Q: What does DFT-PBEsol give for random vacancies on the Y sublattice of Al3Y [P6_3/mmc] (6.2 per 100 lattice sites, or 25% of the Y sites) (remark: a cell changed shape, which a film might not allow)?
A: The typical nearest-neighbour Y–Y separation is 4.03 Å, the typical dNN(Y→Al) is 2.96 Å and the typical nearest-neighbour Al–Al separation is 2.73 Å.